First-principles data

aqueous-phase Si–F scission of Si(OH)₃-F by the OH⁻ ion, 4 further explicit waters, etchant at 1 mol/L, an alternative to the lowest path found, associative path by ωB97M-V/C-PCM//B3LYP-D4 (remark: this method missed its lab check) => ΔG‡ at 25 °C (maximum rise in G from the reactants or any prior minimum) 50.2 kJ/mol
oxidation of the Cd–Te bond in the CdTe cluster model Cd(OH)(H₂O)₂-TeH by Br₂ in aqueous solution, 3 further explicit waters, etchant at 1 mol/L, multistep oxidation by r²SCAN-D4/SMD//B3LYP-D4 (remark: this method missed its lab check; rough, as its top isn't a saddle; the metal has fewer neighbors than in many solids, so may react far more easily than its film; the metal may hold too few waters; ωB97M-V's barriers on metals are below measured ones) => ΔG‡ at 25 °C (maximum rise in G from the reactants or any prior minimum) 15.8 kJ/mol, log10 of the per-bond transition state theory rate in s⁻¹ at 25 °C in 1 M etchant 10.0
aqueous cleavage of the Ga-O bond of Ga(OH)2(H2O)-OZn(OH)(H2O)2 (a cluster model of an oxide of In, Ga, Zn or Sn, such as IGZO or ITO) by water, 3 further explicit waters, in pure water, hydrolysis by ωB97M-V/C-PCM//B3LYP-D4 (remark: this method missed its lab check; the metal has fewer neighbors than in many solids, so may react far more easily than its film; the metal may hold too few waters; ωB97M-V's barriers on metals are below measured ones; forms with a further bridge, which can be much lower, were left out) => ΔG‡ at 25 °C (maximum rise in G from the reactants or any prior minimum) 34.6 kJ/mol, log10 of the Eyring rate constant per bond (s⁻¹) in pure water at 25 °C 6.7
aqueous reaction of water with the AlN model cluster Al(NH₂)₂(NH₃)-NHAl(NH₂)₂(NH₃) that breaks the Al–N bond, 3 further explicit waters, in pure water, hydrolysis by PBE0-D3(BJ)/SMD//B3LYP-D4 (remark: this method missed its lab check; the metal has fewer neighbors than in many solids, so may react far more easily than its film; the metal may hold too few waters; ωB97M-V's barriers on metals are below measured ones; forms with a further bridge, which can be much lower, were left out) => ΔG‡ at 25 °C (maximum rise in G from the reactants or any prior minimum) 32.4 kJ/mol, log10 of the Eyring rate constant per bond (s⁻¹) in pure water at 25 °C 7.1
the aqueous cleavage of the Ge-Ge bond of GeH(OH)2-GeH3 (a cluster model of germanium) by HF2⁻ with NH4⁺, 3 further explicit waters, etchant at 1 mol/L, its parts already together, associative path by r²SCAN-D4/SMD//B3LYP-D4 (remark: this method missed its lab check; ωB97M-V's barriers for Ge and SiGe are far above those from measured etch rates) => ΔG‡ at 25 °C (maximum rise in G from the reactants or any prior minimum) 127.5 kJ/mol, log₁₀(k_TST/s⁻¹) per bond (25 °C, [preassociated etchant] = 1 M) -9.5
F⁻ attack cleaving the Si-O bond of Si(OH)₃-OSi(CH₃)₃, a cluster model of a silylated oxide or low-k film, in water, 3 further explicit waters, etchant at 1 mol/L, associative path by PBE0-D3(BJ)/SMD//B3LYP-D4 (remark: this method missed its lab check) => ΔG‡ at 25 °C (maximum rise in G from the reactants or any prior minimum) 76.1 kJ/mol, log10 of the per-bond transition state theory rate in s⁻¹ at 25 °C in 1 M etchant -0.5
the aqueous oxidation of the Ga-As bond of Ga(OH)2(H2O)-AsH2 (a cluster model of GaAs) by Br2, 3 further explicit waters, etchant at 1 mol/L, multistep oxidation by r²SCAN-D4/SMD//B3LYP-D4 (remark: this method missed its lab check; rough, as its top isn't a saddle; the metal has fewer neighbors than in many solids, so may react far more easily than its film; the metal may hold too few waters; ωB97M-V's barriers on metals are below measured ones) => ΔG‡ at 25 °C (maximum rise in G from the reactants or any prior minimum) 14.5 kJ/mol, log10 of the per-bond transition state theory rate in s⁻¹ at 25 °C in 1 M etchant 10.3
the aqueous oxidation of the Si-Si bond of Si(OH)3-SiH2PH2 (a cluster model of phosphorus-doped silicon) by HO2⁻, 3 further explicit waters, etchant at 1 mol/L, multistep oxidation by ωB97M-V/C-PCM//B3LYP-D4 (remark: this method missed its lab check) => ΔG‡ at 25 °C (maximum rise in G from the reactants or any prior minimum) 35.3 kJ/mol, log10 of the per-bond transition state theory rate in s⁻¹ at 25 °C in 1 M etchant 6.6
aqueous oxidation of the Si-Sb bond of SiH2(OH)-SbH2 (a cluster model of antimony-doped silicon) by H2O2 with HF, 3 further explicit waters, etchant at 1 mol/L, its parts already together, an alternative to the lowest path found, multistep oxidation by PBE0-D3(BJ)/SMD//B3LYP-D4 (remark: this method missed its lab check) => ΔG‡ at 25 °C (maximum rise in G from the reactants or any prior minimum) 83.5 kJ/mol
the aqueous cleavage of the Si-N bond of Si(NHSiH3)2(NH2)-NH2 (a cluster model of silicon nitride) by F⁻ with NH4⁺, 3 further explicit waters, etchant at 1 mol/L, its parts already together, associative path by r²SCAN-D4/SMD//B3LYP-D4 (remark: this method missed its lab check; ωB97M-V's Si-N barriers are far below those from measured etch rates) => ΔG‡ at 25 °C (maximum rise in G from the reactants or any prior minimum) 41.8 kJ/mol, log₁₀(k_TST/s⁻¹) per bond (25 °C, [preassociated etchant] = 1 M) 5.5
bond-breaking attack by aqueous HF, with H₃PO₄ present, on the Si–O bond of the low-k SiOCH model cluster Si(OSiH₃)(CH₃)₂–OSiH₃, 3 further explicit waters, etchant at 1 mol/L, its parts already together, associative path by ωB97M-V/C-PCM//B3LYP-D4 (remark: this method missed its lab check) => ΔG‡ at 25 °C (maximum rise in G from the reactants or any prior minimum) 93.8 kJ/mol, log₁₀(k_TST/s⁻¹) per bond (25 °C, [preassociated etchant] = 1 M) -3.6
aqueous cleavage of the Si-N bond of Si(NH₂)(OH)₂-N(SiH₃)₂ (a cluster model of silicon nitride) by the HO₂⁻ anion with its O-O bond intact, 3 further explicit waters, etchant at 1 mol/L, associative path by r²SCAN-D4/SMD//B3LYP-D4 (remark: this method missed its lab check; ωB97M-V's Si-N barriers are far below those from measured etch rates) => ΔG‡ at 25 °C (maximum rise in G from the reactants or any prior minimum) 53.5 kJ/mol, log10 of the per-bond transition state theory rate in s⁻¹ at 25 °C in 1 M etchant 3.4
the aqueous cleavage of the Si-O bond of Si(OSiH3)2(CH3)-OSiH3 (a cluster model of a low-k organosilicate) by HF2⁻ with NH4⁺, 3 further explicit waters, etchant at 1 mol/L, its parts already together, an alternative to the lowest path found, associative path by PBE0-D3(BJ)/SMD//B3LYP-D4 (remark: this method missed its lab check) => ΔG‡ at 25 °C (maximum rise in G from the reactants or any prior minimum) 71.5 kJ/mol
the aqueous oxidation of the Si-Si bond of Si(SiH3)3-SiH3 (a cluster model of silicon) by H2O2 with NH3, 3 further explicit waters, etchant at 1 mol/L, its parts already together, multistep oxidation by r²SCAN-D4/SMD//B3LYP-D4 (remark: this method missed its lab check) => ΔG‡ at 25 °C (maximum rise in G from the reactants or any prior minimum) 59.4 kJ/mol, log₁₀(k_TST/s⁻¹) per bond (25 °C, [preassociated etchant] = 1 M) 2.4
the aqueous cleavage of the Ge-Ge bond of Ge(OGeH3)(GeH3)2-GeH3 (a cluster model of germanium under its native oxide) by water, 3 further explicit waters, in pure water, associative path by r²SCAN-D4/SMD//B3LYP-D4 (remark: this method missed its lab check; ωB97M-V's barriers for Ge and SiGe are far above those from measured etch rates) => ΔG‡ at 25 °C (maximum rise in G from the reactants or any prior minimum) 133.3 kJ/mol, log10 of the Eyring rate constant per bond (s⁻¹) in pure water at 25 °C -10.6
the aqueous oxidation of the Si-Ge bond of SiH2(GeH3)-GeH3 (a cluster model of SiGe) by HOCl, 3 further explicit waters, etchant at 1 mol/L, an alternative to the lowest path found, multistep oxidation by ωB97M-V/C-PCM//B3LYP-D4 (remark: this method missed its lab check; only the oxidant's O transfer was searched, and its Cl transfer may be much faster; ωB97M-V's barriers for Ge and SiGe are far above those from measured etch rates) => ΔG‡ at 25 °C (maximum rise in G from the reactants or any prior minimum) 121.4 kJ/mol